zinc sulfide [R3m], pressure: 12 GPa
functional: PBE
calculated energy band gap: 2.97 eV
expt.: ZnS (β, zincblende, F-43m) at ambient pressure: band gap = 3.84 eV

LiNa2CuSe2 [P-6m2], (0001) plane strained biaxially by +1%, remaining dimensions unchanged
functional: PBEsol
calculated energy band gap: 0.24 eV